1. zircon-type HfSiO₄, Ti_Hf-Al_Si pair, charge 0, spin 1/2, about Cs symmetry, nucleus: Si with 4 O at 1.63 Å, 3.19 Å from the atom with the most spin: DD-PBE0 on HSE06 geometries (remark: the isotropic part lacks core polarization) isotropic ²⁹Si hyperfine parameter A_iso 1.96 MHz, anisotropic part b of the silicon-29 hyperfine interaction (where A∥ = a + 2b) -0.36 MHz
2. diamond cubic Si [Fd3̄m], S_Si-N_Si pair, charge 0, spin 1/2, about C3v symmetry, nucleus: Si with 1 S at 2.31 Å and 3 Si at 2.33 to 2.35 Å, with the most spin, mean of 3 alike: PBEsol on HSE06 geometries (remark: the cell is far too small for this state; sensitive to the k-mesh; the isotropic part lacks core polarization) isotropic ²⁹Si hyperfine parameter A_iso -12.8 MHz, anisotropic part b of the silicon-29 hyperfine interaction (where A∥ = a + 2b) -4.98 MHz
3. beta-Si₃N₄ [P6₃/m], Mg_Si-C_Si pair, charge -1, spin 1/2, about C1 symmetry, nucleus: Si with 4 N at 1.70 to 1.75 Å, 1.7 Å from the atom with the most spin: PBEsol on HSE06 geometries (remark: the isotropic part lacks core polarization) isotropic ²⁹Si hyperfine parameter A_iso 20.4 MHz, anisotropic part b of the silicon-29 hyperfine interaction (where A∥ = a + 2b) -1.08 MHz
4. 4H-SiC, vanadium dopant on a Si site complexed with a B dopant on a C site, 4H polytype, charge -1, spin 1/2, on the quasi-cubic site of C and the quasi-cubic site of Si, about Cs symmetry, nucleus: Si with 4 C at 1.85 to 1.89 Å, 3.1 Å from the atom with the most spin, mean of 2 alike: r²SCAN on HSE06 geometries (remark: a mean over unlike nuclei or directions; sensitive to the k-mesh; the isotropic part lacks core polarization) isotropic ²⁹Si hyperfine parameter A_iso -34.5 MHz, anisotropic part b of the silicon-29 hyperfine interaction (where A∥ = a + 2b) -1.75 MHz
5. zinc-blende Si₀.₅Ge₀.₅, point defect Ni_Si, an ordered alloy, charge -1, spin 1/2, about Cs symmetry, nucleus: Si with 4 Ge at 2.39 to 2.41 Å, 3.94 Å from the atom with the most spin, mean of 2 alike: HSE06 (remark: not the lowest state that a search found; not HSE06's ground state; the isotropic part lacks core polarization) isotropic ²⁹Si hyperfine parameter A_iso -27.7 MHz, anisotropic part b of the silicon-29 hyperfine interaction (where A∥ = a + 2b) -3.03 MHz
6. zircon (ZrSiO₄), point defect Al_Si, charge 0, spin 1/2, about Cs symmetry, nucleus: Si with 4 O at 1.62 to 1.63 Å, 3.55 Å from the atom with the most spin, mean of 2 alike: r²SCAN on HSE06 geometries (remark: a lower, rearranged state exists; the isotropic part lacks core polarization) isotropic ²⁹Si hyperfine parameter A_iso 1.64 MHz, anisotropic part b of the silicon-29 hyperfine interaction (where A∥ = a + 2b) -0.26 MHz
7. alpha-quartz SiO₂ [P3₂21], S_O-C_O pair, charge +1, spin 1/2, about C1 symmetry, nucleus: Si with 3 O at 1.61 Å and 1 C at 1.86 Å, 1.86 Å from the atom with the most spin: HSE06 (remark: the isotropic part lacks core polarization) isotropic ²⁹Si hyperfine parameter A_iso 39.9 MHz, anisotropic part b of the silicon-29 hyperfine interaction (where A∥ = a + 2b) 1.02 MHz